Within DFT (PBEsol), AgNbO3 in P21/c is found to have an average electron effective mass of 0.60 m_e.
The (0001) face of C40 tantalum digermanide (11.2 Å film) was studied in DFT (PBEsol), where its work function φ equals 4.4 eV.